DFT results

| crystal | case | method | result |
|---|---|---|---|
| the first intermediate in the aqueous cleavage of the Si-Si bond of SiF2-Si on an edge of a ten-atom cage cut from silicon and capped with H, as on a (100) face (a cluster model of silicon) by NH2O⁻ | 3 further explicit waters, etchant at 1 mol/L, associative path; at this point: adduct | ωB97M-V/SMD//B3LYP-D4 | Wiberg index of the scissile Si–Si bond to the leaving group 0.88; IAO charge on the central Si atom 1.23 e; IAO charge q(Si) of the leaving atom -0.04 e; Wiberg bond index of the newly formed Si–O bond 0.66 |
| intermediate in the aqueous oxidation of the Si-Si bond of SiH(OH)2-SiH3 (a cluster model of silicon) by H2O2 with HF | 3 further explicit waters, etchant at 1 mol/L, its parts already together, multistep oxidation; at this point: adduct | ωB97M-V/SMD//B3LYP-D4 | Wiberg index of the scissile Si–Si bond to the leaving group 0.89; IAO charge on the central Si atom 1.22 e; IAO charge q(Si) of the leaving atom 0.29 e |
| second saddle point on the aqueous HF2⁻ cleavage path of the Si-Si bond of Si(SiH3)F2-SiH3 (cluster model of silicon) | 1 further explicit water, etchant at 1 mol/L, associative path; at this point: Si-Si breaks | ωB97M-V/SMD//B3LYP-D4 | Wiberg index of the scissile Si–Si bond to the leaving group 0.04; IAO charge on the central Si atom 1.65 e; IAO charge q(Si) of the leaving atom -0.28 e |
| first saddle point for oxidation of the Si-Si bond of SiH(SiH3)(OH)-SiH3, a cluster model of silicon, by H2SO5 in water | 3 further explicit waters, etchant at 1 mol/L, its parts already together, multistep oxidation; at this point: Si-O forms and H transfer | ωB97M-V/SMD//B3LYP-D4 | Wiberg index of the scissile Si–Si bond to the leaving group 0.96; IAO charge on the central Si atom 0.67 e; IAO charge q(Si) of the leaving atom 0.38 e; Wiberg bond index (WBI) for the incipient Si–O bond 0.25 |